rhombohedral ordered Sn₀.₂₅Si₀.₂₅Ge₀.₅ (R3m, no. 160), -3% biaxial strain in the (0001) plane
functional: rev-vdW-DF2
calculated bandgap energy: 0.00 eV

rhombohedral KTlSn₂Br₆ (R3, no. 146)
functional: HSE06 hybrid DFT
calculated bandgap energy: 3.06 eV

monoclinic FeAsTe (P2₁/c, no. 14), -2% uniaxial strain along [010]
functional: HISS
calculated bandgap energy: 1.81 eV

rhombohedral ordered Ba₀.₅Ca₀.₅Te (R3̄m, no. 166)
functional: B3PW91
calculated bandgap energy: 2.61 eV

orthorhombic Pb₃SnS₂Se₂ (Cmmm, no. 65)
functional: HISS+SOC
remark: doubtful: the gap is so narrow that the bands may be crossed or inverted
calculated bandgap energy: 0.14 eV

Pt9Al2Sn (P-3m1)
functional: SCAN+rVV10
calculated bandgap energy: 0.00 eV

LaAgCdSb2 (P3m1), at 2 GPa
functional: DD-RSH-CAM
calculated bandgap energy: 0.31 eV

tetragonal RuNi₃ (I4/mmm, no. 139)
functional: r2SCAN meta-GGA
calculated bandgap energy: 0.00 eV

orthorhombic SrO₄I₂ (Ccce, no. 68)
functional: HSE06+D3
calculated bandgap energy: 2.18 eV

CdAu2Sn (Fm-3m)
functional: HSE06 hybrid DFT
calculated bandgap energy: 0.00 eV

cubic TaMnCoAl (F4̄3m, no. 216)
functional: evGW0@r2SCAN
calculated bandgap energy: 0.26 eV

HgIn4As4Se (R3m)
functional: HISS
calculated bandgap energy: 0.56 eV

rhombohedral tricalcium silicate (R3m, no. 160)
functional: HSE06 hybrid DFT
calculated bandgap energy: 4.82 eV

Ga3PAsSb (Imm2)
functional: HSE06 hybrid DFT
calculated bandgap energy: 1.11 eV

trigonal SrPbHg₂O₂S₂ (P3m1, no. 156)
functional: HSE06 hybrid DFT
calculated bandgap energy: 2.10 eV

monoclinic HgBeZn₂S₂Se₂ (P2, no. 3), +1.5% shear strain between [001] and [010]
functional: DD-RSH-CAM
calculated bandgap energy: 2.49 eV